DFT results

Al3CuTi2 (P3m1) was studied in DFT-r2SCAN, where its formation enthalpy equals -0.1 eV/atom.

NiZrGe (P6_3mc) was studied in WC, where its density of states within about 0.2 eV of the Fermi energy equals 0.268 states/eV per atom.

Fe2Na2OSe2 (I4/mmm) was studied in CHGNet 0.3.0 (machine-learned potential), where its cell volume per atom equals 18 A^3/atom.

Within AM05, PbRhTiLi (F-43m) is found to have a cell volume per atom of 16 A^3/atom.

Within DFT-HSE06, Ca4N2ClI (P-6m2) (at a pressure of 4 GPa) (remark: without LO-TO splitting) is found to have a maximum zone-center phonon frequency (no LO-TO splitting) of 524 cm⁻¹.

Within DFT-PBEsol, ordered In0.5Al0.5Bi (I-42d) (lattice parameters set to InGaBi2 values) (remark: without LO-TO splitting) is found to have a maximum zone-center phonon frequency (no LO-TO splitting) of 281 cm⁻¹.

Within MACE-MPA-0 (machine-learned potential), CdPb6STe6 (R3m) ((0001) in-plane biaxial strain of +1.5%) is found to have a cell volume per atom of 34 A^3/atom.

KICl2 (P6_3/mmc) was studied in r2SCAN+D3(BJ)-ATM, where its orientationally averaged effective hole mass (harmonic average) equals 1.785 m₀.

Within TM, MgZnTe2 (P-4m2) is found to have a cell volume per atom of 30 A^3/atom.

Co3Si (P6_3/mmc) (+1.2% [0001] uniaxial strain) was studied in HISS, where its density of states within about 0.2 eV of the Fermi energy equals 0.439 states/eV per atom, its strain energy E_s equals 2.174 meV per atom and its longitudinal stress in uniaxial tension (+) or compression (−) equals 6.082 GPa.

PbCsCl3 (Pm-3m) (lattice parameters set to CsYbCl3 values) was studied in DFT-HSE06, where its calculated minimum direct band gap equals 2.243 eV.

Within DFT-PBEsol, GaCuLa2Sb (P4/mmm) is found to have a density of states within about 0.2 eV of the Fermi energy of 0.696 states/eV per atom, a modulus of rigidity (Hill average) of 19.35 GPa, a Young's modulus (Voigt–Reuss–Hill average) of 52.36 GPa, an elastic constant C11 of 82.01 GPa, an elastic constant C12 of 50.83 GPa and an elastic constant C13 of 25.53 GPa.

Pt3HfMg2 (P4/mmm) was studied in DFT-HSE06, where its calculated energy band gap equals 0.0 eV.

WNbHfC2 (R3m) was studied in DFT-r2SCAN, where its density of states within about 0.2 eV of the Fermi energy equals 0.271 states/eV per atom, its isotropically averaged Drude plasma energy equals 4.368 eV, its Drude plasma frequency for light polarized in the basal plane equals 4.269 eV, its unscreened plasma frequency along c equals 4.560 eV, its orientation-averaged ρλ product equals 16.23 10⁻¹⁶ Ω m² and its bulk resistivity × MFP, basal plane equals 16.52 10⁻¹⁶ Ω m².

Within vdW-DF-cx, montroydite (HgO) (Pnma) (+3.38% shear strain between [100] and [001]) (remark: doubtful: it relaxed to a cell whose proportions differ from the given one's by over 8%; without LO-TO splitting) is found to have a maximum zone-center phonon frequency (no LO-TO splitting) of 463 cm⁻¹.

Hf3PbO8 (Immm) (-3% biaxial strain in the (001) plane) was studied in SevenNet-0 (machine-learned potential), where its cell volume per atom equals 13 A^3/atom.

HfPdGa (P-6m2) was studied in DFT-r2SCAN, where its density equals 11.61 g/cc, its mean nearest-neighbor separation equals 2.676 Å, its a-axis lattice constant equals 4.393 Å, its lattice parameter c equals 3.036 Å and its mean distance between the hafnium site and the 14 closest atoms equals 2.967 Å.

Within GW (G0W0@r2SCAN), ZnAgGaSe2S (P1) is found to have a calculated minimum direct band gap of 1.479 eV.

Within DFT-PBEsol, YAgFr2Br2Cl4 (I4/mmm) is found to have a lowest ω_opt(Γ) (< 0 if imaginary) of 14.97 cm⁻¹, a ⟨ε_∞⟩ of 3.561, an orientationally averaged refractive index in the long-wavelength limit of 1.887 and a Δn (n_e − n_o) of 0.050.

Within DFT (LDA), AlCoRuHf (F-43m) is found to have a density of states within about 0.2 eV of the Fermi energy of 0.129 states/eV per atom.

Within r2SCAN+D3(BJ), Nb2PdS4Se2 (C2/m) is found to have a density of states within about 0.4 eV of the Fermi energy of 0.158 states/eV per atom and a largest normal-mode wavenumber at the simulation cell's Brillouin-zone center of 380.7 cm⁻¹.

CaO2 (C2/c) (+1% uniaxial strain along [010]) was studied in DD-RSH-CAM, where its calculated minimum direct band gap equals 7.976 eV.

Within DFT-PBEsol, NaBrF2 (P6_3/mmc) (remark: doubtful: the cell is unstable against strain in DFT) is found to have an elastic constant C11 of 36.76 GPa, an elastic constant C12 of 13.12 GPa, an elastic constant C13 of 20.08 GPa, an elastic constant C33 of 70.09 GPa and an elastic constant C44 of -5.34 GPa.

Within DFT-PBEsol, ordered Hf0.5Ti0.5C (Pmmn) (lattice parameters set to HfZrC2 values) is found to have a calculated energy band gap of 0.0 eV.

Co3Ru3MoTi (P4mm) was studied in WC, where its density of states within about 0.2 eV of the Fermi energy equals 1.159 states/eV per atom.

Y2MgB6 (P6/mmm) was studied in r2SCAN+SOC, where its cell volume per atom equals 11 A^3/atom.

Within DFT-r2SCAN, Pt3Ru3W2 (P-6m2) is found to have a density of 17.91 g/cc, a mean nearest-neighbor separation of 2.713 Å, an a-axis lattice constant of 5.536 Å, a lattice parameter c of 4.388 Å and a mean distance between the platinum site and the 12 closest atoms of 2.742 Å.

Within DFT (LDA), NiAuLaCa (Amm2) is found to have a cell volume per atom of 23 A^3/atom.

B3Al2P2Sb3 (R3m) was studied in DFT-r2SCAN, where its calculated energy band gap equals 0.8 eV.

ordered Zr2Sn0.5Ge0.5 (Imma) was studied in DFT-HSE06, where its density of states within about 0.4 eV of the Fermi energy equals 0.613 states/eV per atom.

Within DFT-PBEsol, rhombohedral Al4C3 (R-3m) ((10-10) in-plane biaxial strain of +2%) is found to have a strain energy E_s of 9.779 meV per atom and a ⟨σ_∥⟩ (tension positive) of 6.658 GPa.

Ga2MoTi3 (P2/m) was studied in SevenNet-0 (machine-learned potential), where its cell volume per atom equals 16 A^3/atom.